{"formula": "Pd5CoGe3", "sg": "Pmm2", "case": "double counting: fixed, bands: r2scan, kelvin: 600", "xc": "r²SCAN+DMFT at 600 K with a fixed double counting", "magnetic-ion character at the poorer band edge in DMFT, set to 0 if gapless or if a wide band determines the gap [%]": 0.00}
{"formula": "SnSrCs2I6", "sg": "P2_1/m", "xc": "r²SCAN", "ρ_calc [g/cm³]": 4.37, "decomposition energy (negative if stable) [meV atom⁻¹]": 1, "cohesive energy (E_coh) [eV/atom]": 2.89}